DFT results

formula & functional & remark & E$_{m}$ of the substitutional Co–Cu vacancy pair along [-111] [eV] & E$_{m}$ of the substitutional Co–Cu vacancy pair along [2-57] [eV] \\
\hline
Co diffusion along the Σ13 (431)[-111] symmetric tilt grain boundary in fcc Cu & DFT-PBEsol & the same calculation in r2SCAN missed its lab check & 1.31 & 1.31 \\